Computed values

formula  space group  case  method  remark  result
4H-SiC with SiO2 films on its polar faces (model 2)  -  C atom (bonded to 4 Si at 1.88 to 1.98 Å; 2.0 Å from the defect's centre; 1.3 Å into the 4H-SiC from the interface at the Si face (0001) of 4H-SiC) at a Si dangling bond (backed by three C) (charge -1; 0.5 Å into the 4H-SiC from the interface at the Si face (0001) of 4H-SiC) in a stack  HSE06 ΔSCF  atoms' shifts narrowly missed their lab check; one small model of the interface  ΔEB(C 1s) relative to the mean EB inside the 4H-SiC without the defect -0.66 eV
ordered In0.75Al0.25As  #215  Hf dopant on an In site, ordered alloy  DD-RSH-CAM + a hydrogenic model with r2SCAN's band mass  spin-orbit coupling matters here, and is left out; less sure for a partly filled d or f shell; this method missed its lab check  trap level Et − Ev (+/0) 1.15 eV; trap depth Ec − Et (+/0) 0.00 eV
rhombohedral InGaZnO4 (R3m) with Hf substituting for 11.1% of the Ga (1.4×10²¹ dopants per cm³)  -  non-SOC calculation, crystal with distinct Ga and Zn layers, ordered array of charge-neutral dopants, undoped lattice constants from r2SCAN  HSE06 on r2SCAN geometries  not checked against measurements  dopant-induced VB edge shift (host-core reference) -0.061 eV; unfolded spectral weight of the valence band maximum 95 %; projection of the VBM state onto Hf 0.3 %; doping-induced conduction band edge shift (aligned at the host cores) -0.102 eV; spectral weight retained by the conduction band edge 98 %; CBM weight on Hf 1.2 %
monoclinic hafnium dioxide  -  Co interstitial defect, lowest-energy structure taken separately for each charge  DFT-HSE06  the supercell may bias an open shell's anisotropy; not checked against measurements  defect level E(+3/+2) − Ev, hydrostatic strain with ΔV/V₀ = -1.5% 1.022 eV; defect level E(+3/+2) − Ev, hydrostatic strain with ΔV/V₀ = +1.5% 1.092 eV; ε(+3/+2) − E_VBM at -2% biaxial (001) strain 1.096 eV; ε(+3/+2) − E_VBM at +2% biaxial (001) strain 1.088 eV; ε(+3/+2) − E_VBM under [100] uniaxial stress at -1% strain 1.071 eV; ε(+3/+2) − E_VBM under [100] uniaxial stress at +1% strain 1.028 eV
a-InGaZnO4 (cooling rate 3 K/ps)  -  O atom (bonded to 3 In and 1 Ga at 1.98 to 2.34 Å), melt-quench model no. 5, without defects  HSE06 on r2SCAN geometries  such values missed their lab check; a learned potential made the glass  C_Q(¹⁷O) -2.89 MHz
the reaction Mo(CH3)Cl3* → MoCl3* + CH3* on Mo(110)  -  -  rev-vdW-DF2  this method puts whole depositions too far uphill; a bond is so stretched that an adsorbate may be little more than its pieces  energy change of the surface reaction, each species adsorbed on its own 0.21 eV
reaction MoF6(g) + 7/2 SiH4(g) → MoSi2(s) + 3/2 SiF4(g) + 7 H2(g)  -  -  RPBE//rev-vdW-DF2  this method missed its lab check, putting depositions too far uphill  E_elec(products) − E_elec(reactants) -7.21 eV; free energy change of the reaction at 200 °C, 1 bar of each gas -9.26 eV; free energy change of the reaction at 300 °C, 1 bar of each gas -9.65 eV; free energy change of the reaction at 400 °C, 1 bar of each gas -10.06 eV
reaction 2 Rh(acac)(CO)2(g) + 9 AlH(CH3)2(g) → Rh2Al9(s) + 2 CH3CCC(CH3)O(g) + 8 C2H2(g) + 6 CO(g) + 49/2 H2(g)  -  acac: acetylacetonate  rev-vdW-DF2  this method missed its lab check, putting depositions too far uphill  E_elec(products) − E_elec(reactants) 26.38 eV; free energy change of the reaction at 200 °C, 1 bar of each gas 6.10 eV; free energy change of the reaction at 300 °C, 1 bar of each gas 2.70 eV; free energy change of the reaction at 400 °C, 1 bar of each gas -0.72 eV
the gas-phase reaction Zn(N(CH3)2)(C2H5) → Zn(N(CH3)2) + C2H5  -  -  ωB97M-V//PBE0-D3(BJ)  not checked against measurements  reaction enthalpy ΔrH at T = 298 K 291.7 kJ/mol
AlPt5P  #123  r2SCAN-relaxed structure  r2SCAN + Boltzmann transport with a constant mean free path  this method missed its lab check  295 K Hall concentration (unsigned, from the mean Hall coefficient) 0.974 ×10²² cm⁻³; carrier Hall mobility normalised to a mean free path of 1 nm at 295 K 1.62 cm²/Vs
alpha-quartz germanium oxide  #152  N dopant on an O site, charge +1, spin 1, about C1 symmetry, nucleus: O with 2 Ge at 1.72 to 1.76 Å, 2.85 Å from the atom with the most spin  PBEsol on HSE06 geometries  a lower, rearranged state exists  isotropic ¹⁷O hyperfine constant A_iso -1.30 MHz; anisotropic ¹⁷O hyperfine coupling constant b (A∥ = a + 2b) -2.88 MHz; oxygen-17 quadrupole coupling constant (QCC) -7.19 MHz; Voronoi spin population of the atom 0.031 electrons
wurtzite GaN alloyed with Er at 50% of the cation sites  -  zero stress, one Ga24Er24N48 special quasirandom structure (SQS)  DFT-HSE06  not checked against measurements  open-circuit longitudinal sound velocity along the c axis 5.16 km s⁻¹
the reaction CH2CC(O)CCHCHC* → CHCC(O)CCHCHC* + H* on Ir(111)  -  -  harmonic transition-state theory on RPBE//rev-vdW-DF2  -  lg(k_fwd/s⁻¹) at 200 °C 8.4; lg(k_fwd/s⁻¹) at 300 °C 9.2; lg(k_fwd/s⁻¹) at 400 °C 9.8; log10 of the reverse rate coefficient in s⁻¹ per surface site at 300 °C, for unit coverages of the reacting species 7.2
the reaction cyclo[CCH2CCHCHCHCHCH]* → cyclo[CCCH2CCHCHCHCH]* + H* on Si-terminated PtSi(011) (axes b < a < c)  -  -  rev-vdW-DF2  -  r(C···H) of the scissile bond in the transition structure 1.70 angstrom; magnitude of the imaginary frequency at the transition state in the rigid-slab approximation 1114 cm⁻¹; total net Bader charge of the adsorbed species in the TS geometry -1.49 e; zero-point energy correction to the forward activation energy -0.19 eV
rock salt GaN with compensating vacancies on 4.17% of the cation sites and compensating vacancies on 4.17% of the N sites  -  no applied stress or strain, modeled with a Ga46N46 cell  r2SCAN+rVV10  this method missed its lab check  ΔE relative to wurtzite 704.6 meV per formula unit
tetragonal rutile stannic oxide  -  Ta dopant on a Sn site, defects of charge +1 at 1×10²⁰ cm⁻³, no scattering by free electrons or holes, mean over crystal directions  HSE06 (partly with r2SCAN force constants) + T-matrix and Boltzmann transport  the same calculation in r2SCAN missed its lab check on dopants that give free carriers; the defect's scattering is probably a little low  phonon heat conductivity at a temperature of 200 K 57.8 W/(m K); phonon heat conductivity at a temperature of 400 K 28.1 W/(m K); phonon heat conductivity at a temperature of 600 K 18.6 W/(m K)
wurtzite GaN with Y on 33.3% of the cation sites  -  (0001) film at -3% biaxial strain, one quasi-random Ga32Y16N48 cell, uniform polarization reversal through the layered hexagonal structure  DFT (LDA)  the same calculation in r2SCAN+rVV10 missed its lab check; real films switch at far lower fields  intrinsic coercive field from the maximum slope of the switching path, forward 40.1 MV/cm; intrinsic coercive field from max. dE/dP along the path, backward switching 42.9 MV/cm
h-BN on monolayer MoS2  -  mean line of the regular B atoms inside the h-BN in a stack  PBEsol ΔSCF on HSE06+D3(BJ) geometries  one small model of the interface  core-level B 1s binding energy (from the valence band maximum of monolayer MoS2, calibrated to one measured line) 189.47 eV
β-Si3N4(0001) surface with 6.0 NH2 groups and 6.0 NH groups per nm²  -  etch step (*N)2(*NH)SiH + HF(g) → (*N)2SiHF···*NH2 (HF adding across the Si-N back bond (to *NH)), supercell cross-section 1.50 nm²  transition-state theory on rev-vdW-DF2//r2SCAN+rVV10  r2SCAN+rVV10 missed its lab check on barriers; a higher saddle may lie on the way  log10 of the reaction rate per free site in s⁻¹ from the gas phase at 1 Torr and 250 °C -1.8; log10 of the reaction rate per free site in s⁻¹ from the gas phase at 1 Torr and 600 °C -0.1; log₁₀ of the surface reaction rate constant k (s⁻¹) from the adsorbed state at 25 °C -6.8; log₁₀ of the surface reaction rate constant k (s⁻¹) from the adsorbed state at 250 °C 1.4; log₁₀ of the surface reaction rate constant k (s⁻¹) from the adsorbed state at 600 °C 5.8
the gas-phase dissociation CuCl(C2H4) → CuCl + C2H4  -  -  ωB97M-V//ωB97X-D3(BJ)  not checked against measurements  ΔE_diss(0 K) 1.57 eV
alpha-Al2O3  R-3c  Cl on O's site next to a vacancy of Al, charge -1, spin 1/2, about C1 symmetry, nucleus: Al with 6 O at 1.85 to 1.97 Å, 3.01 Å from the atom with the most spin  PBEsol on HSE06 geometries  -  ²⁷Al CQ 1.54 MHz; Voronoi spin population of the atom -0.001 electrons
non-crystalline In-Zn oxide of metal composition In:Zn = 1:2  -  O atom (neighbours Zn at 2.02 Å (which has 5 O), Zn at 2.13 Å (5 O), In at 2.17 Å (5 O), In at 2.19 Å (5 O); 2.45 Å from the defect) at an O vacancy (charge 0; the missing O was bonded to 2 In and 3 Zn; nearest metals Zn at 2.0 Å, In at 2.0 Å, Zn at 2.1 Å, In at 2.2 Å and Zn at 2.5 Å)  HSE06 ΔSCF on r2SCAN geometries  not checked against measurements; a learned potential made the glass; it may ionize in a larger cell  oxygen 1s core-level binding energy minus its mean value in the film without defects -0.19 eV
aqueous-phase Hf(OH)3-OTi(OH)3  -  reactant state, dash marks the bond to be attacked  B3LYP-D4/C-PCM  -  Hf–O distance to the leaving group 1.998 angstrom
decomposition of adsorbed Ta(NH3)Br4 to adsorbed Ta(NH3)Br3 and adsorbed Br on the nitrogen-terminated (10-11) face of ε-TaN  -  -  optB88-vdW//rev-vdW-DF2  the same calculation in rev-vdW-DF2 missed its lab check  activation energy (Ea) relative to the adsorbed reactant state 0.00 eV
V_O in a-In-Ga-Zn-O (In:Ga:Zn = 3:1:1)  -  168-atom supercell, sample 7  r2SCAN + transition-state theory  a learned potential made the glass; not checked against measurements; corrected for the glass's own relaxation  log10 diffusion coefficient (cm²/s) of the defect with charge +2 at T = 100 °C -12.7; log10 diffusion coefficient (cm²/s) of the defect with charge +2 at T = 200 °C -10.4; log10 diffusion coefficient (cm²/s) of the defect with charge +2 at T = 300 °C -8.9; log10 diffusion coefficient (cm²/s) of the defect with charge +2 at T = 400 °C -7.9
electron-induced loss of a singly charged chlorine cation from gas-phase WH2Cl4 leaving neutral WH2Cl3 and 2 free electrons  -  -  CCSD(T)//ωB97X-D3(BJ)  not checked against measurements; a structure keeps a stray imaginary mode  0 K thermochemical threshold energy 15.57 eV
wolfram (W)  #229  off-center N_W  DFT-r2SCAN  not checked against measurements  formation energy relative to the most stable N site 1.05 eV
non-crystalline In-Zn oxide of metal composition In:Zn = 1:3  -  O atom (bonded to 2 In and 1 Zn; to 2 In and 2 Zn without the defect; 1.49 Å from the defect) at interstitial H (charge -1; as a hydroxyl; nearest metals Zn at 2.2 Å, Zn at 2.3 Å, Zn at 2.4 Å, Zn at 2.6 Å and In at 2.8 Å)  HSE06 on r2SCAN geometries  such values missed their lab check; a learned potential made the glass; it may ionize in a larger cell; metals trap two of the electrons, and in HSE06 such forms are almost never as stable as charge +1  C_Q(¹⁷O) 4.54 MHz
hydrogenated amorphous silicon nitride (SiN:H) with 20% H (modelled as Si44N62H26)  -  one Ne atom  transition-state theory on rev-vdW-DF2 on r2SCAN+rVV10 geometries  not checked against measurements; the glass is a bond-switching model; uncertain by an order of magnitude or more; a real film may be far more permeable; in some cells the barrier is only a lower bound for its path, or the top is approximate, as no saddle converged  median log10 gas permeability over 5 cells (mol·m⁻¹·s⁻¹·Pa⁻¹, dilute limit, 25 °C) -36.1; median log10 gas permeability over 5 cells (mol·m⁻¹·s⁻¹·Pa⁻¹, dilute limit, 200 °C) -27.9; median log10 gas permeability over 5 cells (mol·m⁻¹·s⁻¹·Pa⁻¹, dilute limit, 400 °C) -23.8
monoclinic ZrO2  P21/c  Si on Zr's site next to interstitial O, charge -2, on the O site with 3 Zr at 2.05 to 2.16 Å  DFT-r2SCAN  such values missed their lab check, which had only other elements  initial-state shift in Zr 3d core-electron binding energy (ΔCEBE) from its perfect-crystal value, for a single atom 1.7 Å from the defect center -0.19 eV; initial-state Zr 3d core-level binding-energy shift relative to the perfect crystal (single atom 2.4 Å from the defect center, lower value of the 2 inequivalent sites at that distance) -0.38 eV; Zr 3d BE(defective) − BE(pristine), initial state only, single atom, higher-valued of 2 kinds of site at 2.4 Å from the defect centre -0.16 eV; initial-state shift in Zr 3d core-electron binding energy (ΔCEBE) from its perfect-crystal value, for a single atom 2.5 Å from the defect center 0.26 eV; initial-state shift in Zr 3d core-electron binding energy (ΔCEBE) from its perfect-crystal value, for a single atom 4.7 Å from the defect center -0.27 eV; initial-state shift in Zr 3d core-electron binding energy (ΔCEBE) from its perfect-crystal value, for a single atom 4.9 Å from the defect center -0.56 eV
product complex (PC) for the ligand exchange GaF3(g) + Zn(C2H5)2(g) → Ga(C2H5)F2(g) + Zn(C2H5)F(g)  -  multiplicity: singlet  PBE0-D3(BJ)//ωB97X-D3(BJ)  not checked against measurements  enthalpy minus the summed enthalpies of the isolated reactants, all at 298 K -213.3 kJ/mol
substitutional Cu (Si site) at the (110) twin boundary of NiSi in the MnP structure  -  1.47 at/nm² of solute  PBEsol + Landauer transport  the same calculation in r2SCAN missed its lab check on pure metals' clean boundaries; may not be converged  additional specific resistance due to the solute 0.060 fΩ m²; area-specific resistance 1.21 fΩ m²; mean reflection coefficient for electrons 42.8 %; ballistic Landauer conductance per unit area 0.3530 ×10¹⁵ S/m²